Calculations on orthorhombic ZnV<sub>2</sub>O<sub>6</sub> (Amm2) with r2SCAN shifted to the HSE06 gap yield a refractive index n (λ → ∞) of 1.98, an electronic dielectric constant of 3.93, an optical constant n at 589 nm of 2.05, a long-wavelength Δn of 0.133, an optical anisotropy Δn (589 nm) of 0.130 and a ν<sub>d</sub> of 19.